We ran PET-MAD-S 1.6 (machine-learned potential) on Nb2W2Mo in C2/m, #12 and found that its ΔEf is 0.0 eV atom⁻¹.
We ran WC on MgHg3Ge2Se8 in C2, #5 (remark: doubtful: it includes the strain energy of another functional's geometry) and found that its ΔEf is -0.4 eV atom⁻¹.
We ran LAK on magnesia (MgO) (remark: doubtful: it includes the strain energy of another functional's geometry) and found that its ΔEf is -3.0 eV atom⁻¹. In the lab, it shows a formation enthalpy of -143.84 kcal/mol (fcc, 298 K).
When KNaTa2O6 in R3, #146 is calculated with MACE-MPA-0+D3(BJ) (machine-learned potential), the ΔEf is -2.8 eV atom⁻¹.
We ran PET-OMat-S (machine-learned potential) on Zr2CN in R-3m, #166 and found that its ΔEf is -1.4 eV atom⁻¹.
We ran DFT-PBE on GeSi13 in R3m, #160 and found that its ΔEf is 0.0 eV atom⁻¹.
When BiSbSTe2 in R3m is calculated with PBE+D3(BJ), the ΔEf is -0.2 eV atom⁻¹.
When a sheet of GeSb2SeTe3 in R3m (1 layer) is calculated with DFT (r2SCAN) (remark: doubtful: it includes the strain energy of another functional's geometry), the ΔEf is -0.1 eV atom⁻¹.